Computed values

When Ti3N2 (space group R-3c) is calculated with DFT (r2SCAN), the computed energy band gap is 0.00 eV.